K$_2$PaBr$_6$ (P2$_1$/c, No. 14) by r2SCAN+rVV10 => saturation magnetization 0.037 T